Calculated properties

DFT (r2SCAN) gives Sc6TeO12 [R-3] an atomic volume of 11.4 Å^3/atom.